Q: What does harmonic transition-state theory on r2SCAN+rVV10//rev-vdW-DF2 give for the surface step NH$_2$* + O* ⟶ NH* + OH* on NbSi$_2$(10-12) terminated by Si (remark: the same calculation in rev-vdW-DF2 missed its lab check on barriers; the surface itself rearranges; the barrier may be too low, as DFT didn't follow the whole path)?
A: The log10 of the forward reaction rate per site in s⁻¹ at unit coverages and 200 °C is -0.3, the log10 of the forward reaction rate per site in s⁻¹ at unit coverages and 300 °C is 2.0, the log10 of the forward reaction rate per site in s⁻¹ at unit coverages and 400 °C is 3.6 and the log10 of the reverse rate coefficient in s⁻¹ per surface site at 300 °C, for unit coverages of the reacting species is 5.7.

Task: estimate the ωB97X-D3(BJ) result for gaseous Ru(CO)3(PH3)⁺ (doublet, cation of: tricarbonyl(phosphine)ruthenium).
Answer: Hirshfeld partial charge on ruthenium 0.33 e, sum of the C and O Hirshfeld charges in each carbonyl ligand 0.10 e, Hirshfeld charge on PH3 0.36 e, Hirshfeld spin population ρ$_{spin}$(Ru) 0.97, Hirshfeld spin population per carbonyl ligand 0.01 and integrated Hirshfeld spin density on the phosphine ligand 0.01

Q: What does PBEsol give for vacancy-assisted diffusion of substitutional F on O sites in α-quartz germanium oxide (space group P3$_1$21) (path: the lowest for long-range travel, charge +1) (remark: a rival form or path lies close; not checked against measurements)?
A: The migration volume (positive if pressure raises the barrier) is -7.5 Å³, the strain derivative of the migration barrier for biaxial strain in the (001) plane (tensile positive) is 12 meV/%, the (∂E$_m$/∂ε)_min over orientations, uniaxial stress along [100], tension positive is -15 meV/% and the upper limit over orientations of the slope of hopping barrier versus tensile strain, uniaxial loading along [100] is 27 meV/%.

Q: What does dielectric-dependent range-separated hybrid r2SCAN give for free-standing 2H-MoTe$_2$ ML with Ta at one Mo site and an H atom adsorbed beside it (remark: the defect holds the carrier little better than the perfect sheet does; the same atoms are lower as another defect; a charge is only barely stable; such values missed their lab check)?
A: The transition level ε(−/0) measured from the VBM is 1.82 eV, the transition level ε(−/0) measured down from the CBM is 0.09 eV and the (0/-1) transition level referenced to vacuum is -3.58 eV.